First-principles data

crystal & space group & functional & average distance d$_{avg}$ from Ti to the 6 nearest atoms [Å] \\
\hline
Ti2Pt2S7Te & Cm & r2SCAN meta-GGA & 2.472 \\